{"compound": "Al₂CoPt₃Pd₃", "space_group": "Cm", "method": "SOGGA", "remark": "doubtful: it includes the strain energy of another functional's geometry", "energy relative to the composition-weighted average of Pd₆CoAl₂ and Pt₆CoAl₂ in their Fmmm forms [meV atom⁻¹]": -4.976}